compound  symmetry  system  method  remark  result
MoNbSi  P-62m  -  PBEsol  -  lowest Γ-point phonon frequency excluding acoustic modes (imaginary reported as negative) 125.8 cm⁻¹
HfZr3Bi4  Pmmn  Sn substituting for Bi (site 1 of 3), 1 in 16  MS0  doubtful: it includes the strain energy of another functional's geometry  substitutional energy -0.06 eV
RbNaPb2As2  P3m1  Sb substituting for Pb (site 2 of 2), 1 in 8  LDA  doubtful  substitutional energy 0.41 eV
Al₂CoIr (110)  P4/mmm  4.1 Å slab  HSE06  -  calculated band gap 0.00 eV
MnY₆As₂ (10-10)  P-62m  20.2 Å slab  PBEsol  -  total magnetic moment per atom 0.02 μB/atom
Ta5Fe  P4/mmm  -  mBEEF  -  total magnetic moment per atom 0.09 μB/atom
Zr2MoCu  Fm-3m  neutral Mo vacancy, 32-atom cell  r2SCAN+rVV10  -  density of electronic states g(E) within roughly 0.4 eV on either side of the Fermi level 0.738 states/eV per atom
CaAl2B2O7  R32  Sn substituting for Al, 1 in 8  HSE06  -  calculated energy gap between occupied and unoccupied states 1.986 eV; M_tot per cell 1 Bohr magnetons; largest on-site spin moment 0.210 Bohr magnetons